{"formula": "adsorbed COS on bare Mo(110)", "case": "intact molecule, surface coverage 0.89 nm^-2", "xc": "rev-vdW-DF2", "remark": "partly dissociated, with a bond stretched by over 18%; at best metastable, as a reacted form is lower in r2SCAN+rVV10", "length of the shortest adsorbate-to-surface C-Mo bond [Å]": 2.11}